{"compound": "Pb6SSe5", "space_group": "C2/m, #12", "method": "MACE-MPA-0 (machine-learned potential)", "enthalpy of formation [eV/atom]": -0.6}
{"compound": "GaAlPtSrSi", "space_group": "C2, #5", "method": "r2SCAN", "DOS near E_F (about ±0.4 eV) [states/eV per atom]": 0.350, "E_mix (ref. SrPtAl2Si and SrPtGa2Si, both I4mm) [meV per atom]": 7.733}
{"compound": "InSrP", "space_group": "P4/nmm, #129", "system": "(100) slab, film 10.7 angstroms in thickness", "method": "TM", "work function [eV]": 3.6}
{"compound": "Au4ZrSc5", "space_group": "P4/mmm, #123", "system": "(110) slab, film 9.3 angstroms in thickness", "method": "mBEEF", "work function [eV]": 3.6}
{"compound": "Ba2Si", "space_group": "Pnma, #62", "system": "(010) slab, film 13.2 angstroms in thickness", "method": "HSE06", "E_vac − E_CBM [eV]": 2.0}
{"compound": "Al3CuNiCo", "space_group": "P4mm, #99", "system": "(110) slab, film 4.1 angstroms in thickness", "method": "SOGGA", "total magnetic moment per atom [μB per atom]": 0.1}
{"compound": "hexagonal ZrO", "system": "Li substitutional on Zr (Li_Zr) (3-fold site), 1 out of 18", "method": "HSE06", "DOS near E_F (about ±0.4 eV) [states/eV per atom]": 0.188}
{"compound": "CaWO4", "space_group": "P2/c", "system": "Ag substituting for Ca, 1 in 4", "method": "PBEsol", "remark": "doubtful: the moment doesn't fit the electron count, so bands are partly filled on this k-mesh", "total magnetization of the cell [Bohr magnetons]": 0.798, "highest spin magnetic moment among all atomic sites [Bohr magnetons]": 0.335}
{"compound": "Rh2In2Sn", "system": "(10-10) film, about 8 Å thick (on the ordered crystal's own axes), with Ga for the outermost In", "method": "HSEsol+SOC", "calculated band-gap energy [eV]": 0.0}
{"compound": "Li4Tl2Al2Se3S5", "space_group": "P1", "method": "PBEsol", "calculated density [g/cm3]": 4.055, "average nearest-neighbor distance [angstrom]": 2.365, "cell length a [angstrom]": 6.823, "cell length b [angstrom]": 6.838, "cell parameter along the c axis [angstrom]": 8.149, "average bond length from Se to its 4 closest atoms [angstrom]": 2.524}
{"compound": "IrFeO4", "space_group": "I41md, #109", "system": "neutral missing O atom (V_O) (next to 1 Fe and 2 Ir), 24-atom supercell, elemental reference states", "method": "PBEsol", "formation energy E_f [eV]": 3.3}
{"compound": "AlB2", "space_group": "P6/mmm, #191", "system": "Pt substitutional on Al (Pt_Al), 1 out of 24", "method": "PBEsol", "DOS near E_F (about ±0.4 eV) [states/eV per atom]": 0.134}